Simulation summary

BEEF-vdW gives Hf2CuZn6 (P-3m1) a density of states within about 0.2 eV of the Fermi level of 0.613 states/eV per atom.
mBEEF predicts that a neutral missing K atom (V_K) (13-fold site) in AgCl2K5O2 (#65) (30-atom simulation cell) has a net spin moment of the cell of 1 μB and a largest spin moment on one atom of 0.177 μB.
r²SCAN predicts that a (11-20)-oriented film of CuNbPt (thickness ~9 Å, Mn replacing the outermost Cu atoms) has a net magnetic moment of 0.6 μB per atom.
BEEF-vdW predicts that Ag2In4BiSbTe4 (C222) has a volume of 37 Å³ per atom.
MACE-MPA-0 (machine-learned potential) gives neutral interstitial O (O_i) in ordered Zr0.4Ti0.6C (#166) (40-atom simulation cell, with respect to the elemental phases) a formation energy of 0.4 eV.
r²SCAN predicts that Ca3MgO4 (Cmmm) has a formation energy of -3.1 eV per atom.
MS-B86bl gives a neutral missing Cr atom (Va_Cr) (next to 4 Cr and 4 V) in Cr2MnV (#216) (32-atom simulation cell) (remark: doubtful) a density of states within about 0.4 eV of the Fermi level of 0.451 states/eV per atom, a spin polarisation near the Fermi level of 20.45 %, a net spin moment of the cell of 3.597 μB and a largest spin moment on one atom of 2.968 μB.
LMBJ predicts that Re at the Fe position (Re_Fe) in Be4FeSi (#216) (with 25% rhenium) has a theoretical gap between filled and empty levels of 0.000 eV.